First-principles data

1. tetragonal SrCeN2 (I41/amd, #141): r2SCAN electronic contribution to the dielectric constant from r2SCAN 8.00
2. rhombohedral TlSrI3 (R3c, #161): r2SCAN electronic contribution to the dielectric constant from r2SCAN 3.78
3. cubic caesium tin chloride: r2SCAN electronic contribution to the dielectric constant from r2SCAN 5.19
4. trigonal Cs2RbCl3 (P-3m1, #164): r2SCAN electronic contribution to the dielectric constant from r2SCAN 2.35
5. monoclinic RuPSe (P21/c, #14): r2SCAN electronic contribution to the dielectric constant from r2SCAN 15.78
6. orthorhombic Lu4BiO4Br (Imma, #74): r2SCAN electronic contribution to the dielectric constant from r2SCAN 7.15
7. monoclinic K3ZnPH2 (Cm, #8): r2SCAN electronic contribution to the dielectric constant from r2SCAN 4.20
8. monoclinic Cs3RbAl4Cl16 (Pm, #6): r2SCAN electronic contribution to the dielectric constant from r2SCAN 2.37
9. orthorhombic ZnBeSi2O6 (C222, #21): r2SCAN electronic contribution to the dielectric constant from r2SCAN 2.54
10. RbKAgAs (Ama2): r2SCAN electronic contribution to the dielectric constant from r2SCAN 6.10
11. CsBiS2 (R-3m): r2SCAN electronic contribution to the dielectric constant from r2SCAN 7.01
12. OsAsTe (P21/c): r2SCAN electronic contribution to the dielectric constant from r2SCAN 16.21
13. monoclinic Li4Pt5O12 (P2/m, #10): r2SCAN electronic contribution to the dielectric constant from r2SCAN 5.80
14. SrP2O6 (Pc): r2SCAN electronic contribution to the dielectric constant from r2SCAN 2.54
15. orthorhombic TiP2S6 (Fdd2, #43): r2SCAN electronic contribution to the dielectric constant from r2SCAN 5.55
16. monoclinic ferroelectric tin hexathiohypodiphosphate: r2SCAN electronic contribution to the dielectric constant from r2SCAN 7.31
17. Sr3PBr3 (Pm-3m): r2SCAN electronic contribution to the dielectric constant from r2SCAN 4.20
18. LiInS2 (Pm): r2SCAN electronic contribution to the dielectric constant from r2SCAN 4.69
19. B3P (R-3m): r2SCAN electronic contribution to the dielectric constant from r2SCAN 6.30
20. α-Hg3S2Cl2 (I213, #199): r2SCAN electronic contribution to the dielectric constant from r2SCAN 4.94
21. orthorhombic Li4Cu2S3 (Cmcm, #63): r2SCAN electronic contribution to the dielectric constant from r2SCAN 4.86
22. orthorhombic Ba2SrPb2O7 (Cmc21, #36): r2SCAN electronic contribution to the dielectric constant from r2SCAN 5.07
23. tetragonal GaAlPoTe4 (I-4, #82): r2SCAN electronic contribution to the dielectric constant from r2SCAN 11.24
24. rhombohedral silver(I) hexafluoroarsenate (R-3m, #166): r2SCAN electronic contribution to the dielectric constant from r2SCAN 2.34
25. monoclinic SrY2Se4 (C2/m, #12): r2SCAN electronic contribution to the dielectric constant from r2SCAN 5.40
26. orthorhombic Tl2AuNbO4 (Amm2, #38): r2SCAN electronic contribution to the dielectric constant from r2SCAN 6.89
27. rhombohedral bismuth(III) oxyiodide (R-3m, #166): r2SCAN electronic contribution to the dielectric constant from r2SCAN 6.98
28. Li2BaSnS4 (I-42m): r2SCAN electronic contribution to the dielectric constant from r2SCAN 4.57
29. Ba2Cd(BO3)2 (R-3m): r2SCAN electronic contribution to the dielectric constant from r2SCAN 3.41
30. cubic cesium thallium trichloride (Fm-3m, #225): r2SCAN electronic contribution to the dielectric constant from r2SCAN 4.42
31. monoclinic BeCO3·H2O (Cc, #9): r2SCAN electronic contribution to the dielectric constant from r2SCAN 2.30
32. trigonal PbB2O3F2 (P31m, #157): r2SCAN electronic contribution to the dielectric constant from r2SCAN 3.28